AlIn<sub>2</sub>As<sub>2</sub>Sb (space group P3m1, no. 156); DFT-PBEsol; lowest zone-center optical phonon frequency (negative if imaginary): 29.28 cm⁻¹
B1 AgF, uniaxial strain ε = +1.2% along [001]; optB88-vdW (remark: doubtful); lowest zone-center optical phonon frequency (negative if imaginary): 151.9 cm⁻¹
NiPt<sub>2</sub>CoGe<sub>4</sub> (space group Pm, no. 6), uniaxial strain ε = +1.6% along [100]; PET-OMat-S (machine-learned potential); strain energy: 1.093 meV atom⁻¹; uniaxial stress (tension positive): 1.418 GPa
FeNiTe2 (space group P-3m1); DFT-PBEsol; average volume per atom: 17 Å^3/atom
Ni<sub>2</sub>CoSi<sub>6</sub> (space group I4/mmm, no. 139); SevenNet-l3i5 (machine-learned potential); E<sub>form</sub>: -0.4 eV per atom
AlCuRu (space group F-43m, no. 216), -3% isotropic strain within the (111) plane; vdW-DF2; lowest zone-center optical phonon frequency (negative if imaginary): 178.1 cm⁻¹
HfAl<sub>2</sub>SnO<sub>6</sub> (space group P4/mmm, no. 123), at p = 6 GPa; DFT-PBE; lattice constant a: 3.676 Å; c lattice constant: 7.440 Å; density: 7.384 g/cm3; ⟨d<sub>NN</sub>⟩: 1.982 Å
ordered Sn<sub>0.5</sub>Ge<sub>0.5</sub> (space group R3m, no. 160), +3% isotropic strain within the (0001) plane; DFT-PBEsol (remark: doubtful); strain energy: 14.64 meV atom⁻¹
VRb<sub>3</sub>Si<sub>2</sub>O<sub>7</sub> (space group Cmcm, no. 63); PBE+U; lattice constant a: 5.723 Å; lattice parameter b: 9.860 Å; c lattice constant: 13.64 Å
ordered Si<sub>0.5</sub>Ge<sub>0.5</sub> (space group Pmma, no. 51); PET-OMAD-S (machine-learned potential); average volume per atom: 21 Å^3/atom
Cs2CdPbBr6 (space group Fm-3m), -2% biaxial strain in the (001) plane; DFT-HSE06; calculated band gap E<sub>g</sub>: 2.5 eV
CoMo<sub>2</sub>S<sub>4</sub> (space group C2/m, no. 12), +2% isotropic strain within the (010) plane; DFT-PBE; distance from Co to its farthest first-shell neighbor: 2.355 Å; out-of-plane strain ε<sub>⊥</sub> for the (010) orientation: -1.159 %
ZrGeSi4N8 (space group Pm), -1.2% biaxial strain in the (001) plane; PBE0@PBE; calculated lowest direct band-gap energy E<sub>dir</sub>: 4.584 eV
TaNbP2 (space group P-6); DFT-r2SCAN; average volume per atom: 18 Å^3/atom
ordered Hf<sub>0.5</sub>Zr<sub>0.5</sub>N (space group P-3m1, no. 164); DFT (LDA); E<sub>form</sub>: -2.2 eV per atom
hexagonal BN, uniaxial strain ∥ [11-20]: -3%, transverse dimensions constant; rev-vdW-DF2; strain energy: 23.59 meV atom⁻¹; uniaxial stress (tension positive): -28.67 GPa